According to ωB97M-V/SMD//B3LYP-D4 with no outer waters, the aqueous species Ru(C10H12N2O8)(H2O)⁻ (octahedral, doublet, ligand bound by 2 amine N and 3 carboxyl O; ligand, in any protonation state: ethylenediaminetetraacetate) has a lowest Wiberg bond order from Ru to the ligand's carboxyl O of 0.39, a highest Wiberg bond order from Ru to the ligand's carboxyl O of 0.47, a lowest Wiberg bond order from Ru to the ligand's amine N of 0.39, a highest Wiberg bond order from Ru to the ligand's amine N of 0.44 and a Wiberg bond order from Ru to water of 0.29.

According to ωB97M-V/SMD//B3LYP-D4 with no outer waters, aqueous [Ru(C2O4)(H2O)4] (octahedral, singlet, ligand bound by 2 carboxyl O; ligand, in any protonation state: oxalate) has a lowest Wiberg bond order from Ru to the ligand's carboxyl O of 0.36, a highest Wiberg bond order from Ru to the ligand's carboxyl O of 0.37, a lowest Wiberg bond order from Ru to water of 0.25 and a highest Wiberg bond order from Ru to water of 0.28.